formula & symmetry & case & method & remark & result & expt. \\
\hline
intermetallic Hf$_{4}$Co$_{2}$NiPd & Pmm2 & 1/1 SL & LAK & - & DOS within ~0.4 eV of E$_{F}$ 0.681 states/eV per atom & - \\
Nb2CoIrSi2 & P-4m2 & 2 + 2 superlattice & HSE06 hybrid DFT & - & ρ 8.678 g cm⁻³; mean nearest-neighbour (NN) spacing 2.463 Å; unit-cell parameter a 4.042 Å; lattice constant c 11.55 Å; mean Co–neighbor distance (8 nearest neighbors) 2.440 Å; mean Ir–neighbor distance (8 nearest neighbors) 2.529 Å & - \\
TaNbAl6 & P4/mmm & 1 + 1 superlattice & WC & - & DOS within ~0.4 eV of E$_{F}$ 0.178 states/eV per atom & - \\
ordered Sc$_{0.5}$Al$_{0.5}$N & Pmc2$_{1}$ & - & HSE06 hybrid DFT & doubtful: it includes the strain energy of another functional's geometry & formation energy per atom -1.64 eV atom⁻¹ & - \\
intermetallic Ca$_{4}$CdSn$_{2}$ & R$\bar{3}$m & - & WC & - & computed bandgap 0.00 eV & - \\
wurtzite MgS & P6$_{3}$mc & - & r2SCAN meta-GGA & - & m$_{e}$* 0.28 m_e & - \\
ZnSiAsP & I212121 & 1 + 1 superlattice & DFT (PBEsol) & - & m$_{e}$* 0.35 m_e & - \\
Sr$_{2}$MnZnO$_{2}$SeS & P3m1 & 1/1 SL & rSCAN & doubtful: it includes the strain energy of another functional's geometry & formation energy per atom -2.06 eV atom⁻¹ & - \\
GeSeS & Pmmn & 4/4 SL & r2SCAN+D3(BJ) & - & computed bandgap 0.31 eV & - \\
SrMg$_{2}$Ge$_{2}$ (strontium magnesium germanide) & I4/mmm & - & DFT (PBEsol) & - & DOS within ~0.4 eV of E$_{F}$ 0.362 states/eV per atom & - \\
intermetallic LiNbRuPb & F$\bar{4}$3m & - & BEEF-vdW & doubtful: it includes the strain energy of another functional's geometry & formation energy per atom -0.03 eV atom⁻¹ & - \\
intermetallic RuWCo$_{2}$ & Pmm2 & 3/3 SL & PBEsol+DMFT & - & maximum dynamically screened moment of a d shell in the paramagnetic state 0.392 Bohr magnetons; maximum short-time (τ = 0) d-shell moment 1.558 Bohr magnetons; m*/m$_{band}$ 1.417 & - \\
AgGa$_{3}$AsPSe$_{2}$ & Pm & 2/2 SL & HSE06 hybrid DFT & - & average volume per atom 23.3 Å³ per atom & - \\
intermetallic Fe$_{3}$CoPd$_{2}$ & P2/m & - & DFT (PBEsol) & - & formation energy per atom 0.00 eV atom⁻¹ & - \\
MnSe (manganese selenide) & P6$_{3}$/mmc & - & HSEsol & not the ground state & computed bandgap 0.00 eV & MnSe (NaCl type, Fm-3m): band gap = 2.5 eV \\
HgBiAs (mercury bismuth arsenide) & R3m & - & PET-OMAD-S (machine-learned potential) & - & average volume per atom 27.3 Å³ per atom & - \\
ordered InSe$_{0.5}$S$_{0.5}$ & P4/mmm & 1/1 SL & SG4 & - & average volume per atom 23.0 Å³ per atom & - \\
intermetallic YZn$_{2}$Al$_{2}$ & P4/nmm & - & DFT (PBEsol) & - & computed bandgap 0.00 eV & - \\
BaCoRhAsP & C222 & 1/1 SL & r2SCAN meta-GGA & - & mean As–neighbor distance (4 nearest neighbors) 2.395 Å & - \\
SnPbSb$_{2}$O$_{4}$ICl & Amm2 & 1/1 SL & DFT-LDA & doubtful: it includes the strain energy of another functional's geometry & formation energy per atom -1.28 eV atom⁻¹ & - \\
Pb2Bi2S5 & - & sheet, two layers, turned 180°, S over a deeper S & r2SCAN+rVV10 & - & computed bandgap 1.06 eV & - \\
HgRu2P & Cmcm & - & r2SCAN meta-GGA & - & computed bandgap 0.00 eV & - \\
Zn$_{2}$VS$_{4}$ (zinc vanadium sulfide) & I$\bar{4}$ & - & DFT (PBEsol) & - & DOS within ~0.4 eV of E$_{F}$ 0.319 states/eV per atom; spin polarisation of the electronic states near the Fermi level 88.92 %; maximum site-projected spin moment 0.976 Bohr magnetons & - \\
Po$_{2}$Bi$_{2}$S & - & 2D sheet, bilayer, parallel stacking, Po over Bi & HSE06+D3 & - & computed lowest direct bandgap 0.959 eV; bilayer E$_{bind}$ per unit area 0.258 J/m2 & - \\